DFT results

As2Sb2Te2Se (P21/m) by HSE (remark: doubtful: it includes the strain energy of another functional's geometry) → energy of mixing from As2Sb2Te3 and As2Sb2Se3 in the R-3m structure 13.47 meV/atom